Calculated properties

Crystal; Space group; System; Method; Remark; Result
Ga2InAsSb2; P3m1; -; BEEF-vdW; -; electronic DOS in a window of about ±0.2 eV centered on the Fermi energy 0.093 states/eV per atom
La4CdNiO4; Cmmm; -; HSE06; -; bulk modulus 59 GPa
BiSb3Se4Te2; Cm; -; r2SCAN+D3(BJ); -; electron effective mass 0.38 m₀
ZnV5; Cmmm; -; HSE03; -; theoretical band gap 0.00 eV
Zn2Hg3STe4; Cm; -; r2SCAN; doubtful: the gap is so narrow that the bands may be inverted; electron effective mass 0.03 m₀
GaAlSrS2Se2; Ama2; -; PET-OMat-S (machine-learned potential); -; heat of formation -1.24 eV/atom
NbCa2O3; C2/m; -; r2SCAN; -; bulk modulus 162 GPa
TiHfO4; I41md; +3.6% uniaxial strain along [001]; HSE06; doubtful: two programs disagree under PBEsol; first-shell O bond distance (max.) 2.119 Å